Computed values

At the PBEsol (partly with r²SCAN force constants) + T-matrix and Boltzmann transport level, a P dopant on a Si site (PSi) in zinc-blende Ge0.5Si0.5 (ordered model, charge +1, no free-carrier scattering) (remark: the same calculation in r2SCAN missed its lab check on dopants that give free carriers; the real, disordered material conducts heat much less well) shows a lattice thermal conductivity at 300 K for a defect concentration of 1 × 10¹⁷ cm⁻³ of 109 W/(m·K), a lattice thermal conductivity (LTC) with 1 × 10^18 defects/cm^3 at T = 300 K of 109 W/(m·K), a lattice thermal conductivity (LTC) with 1 × 10^19 defects/cm^3 at T = 300 K of 108 W/(m·K), a κph (T = 300 K, N_def = 1 × 10²⁰ cm⁻³) of 99.6 W/(m·K) and a kL (300 K, defect conc. 1e21 cm⁻³) of 67.3 W/(m·K).
At the PBEsol level, substitutional Ni on the Ru site at a prismatic ⟨a⟩ edge dislocation in Ru [P6_3/mmc] (Burgers vector 1/3⟨11-20⟩, line along [0001], glide plane (1-100), one defect per 8.5 Å of line) shows a Ni nearest-neighbour distance at the dislocation core of 2.37 angstrom, a Löwdin Q(Ni), core site of 0.42 e, a distance from the dislocation core center to the most stable site of 0.7 angstrom and an excess Voronoi volume of the lowest-energy site, evaluated in the undecorated dislocation core of 3.6 %.
At the rev-vdW-DF2 level, the reaction CCH2CH2CHCCH2CHC* → CCH2CH2CCCH2CHC* + H* on Ir(211) (remark: this method missed its lab check) shows an activation energy (Ea) relative to the adsorbed reactant state of 0.95 eV.
According to scalar-relativistic PBE0, an isolated neutral F–I atom pair (lowest electronic state found, relative to the separate atoms) (remark: not checked against measurements) has a V(r = 1.1 Å) of 43.22 eV, a V(r = 1.2 Å) of 24.02 eV, a V(r = 1.3 Å) of 12.42 eV, a V(r = 1.4 Å) of 5.475 eV, a V(r = 1.5 Å) of 1.385 eV and a V(r = 1.6 Å) of -0.949 eV.
At the r2SCAN level, an O atom (bonded to 1 In and 3 Ga; 3.68 Å from the defect) at an O vacancy holding two H (charge +2; as one H on metal and a hydroxyl; the missing O was bonded to 3 In and 1 Zn; nearest metals In at 2.1 Å, In at 2.1 Å, In at 2.6 Å, Zn at 2.7 Å and Ga at 3.2 Å) in amorphous InGaZnO4 (cooled at 3 K/ps) (remark: such values missed their lab check; a learned potential made the glass) shows a ¹⁷O quadrupolar coupling constant C_Q of -2.70 MHz and an EFG asymmetry parameter η of 0.42.
At the ωB97X-D3(BJ) level, gaseous MoCl4Br (name: bromotetrachloromolybdenum) shows an E_ZPE of 0.179 eV, a harmonic frequency of the softest vibrational mode of 16 1/cm and a maximum harmonic vibrational wavenumber of 466 1/cm.
At the transition-state theory on RPBE//r²SCAN+rVV10 level, the reaction SiH3(g) + Cl* → SiH3Cl(g) (abstraction by a radical) at a surface Ge atom on Cl-covered Ge(111) (1.25 nm² cell) (remark: r2SCAN+rVV10 missed its lab check on barriers) shows a log10 of the number of barrier crossings per second per free site from the gas at 1 Torr, 300 °C of 2.2, a log10 of the number of barrier crossings per second per free site from the gas at 1 Torr, 400 °C of 2.5 and a log10 of the number of barrier crossings per second per free site from the gas at 1 Torr, 500 °C of 2.8.
At the PBEsol level, randomly placed Ru vacancies in RuSi [Pm-3m] (6.1 per 100 lattice sites, or 12% of the Ru sites) shows a density of states at the Fermi level of 0.23 states/(eV atom).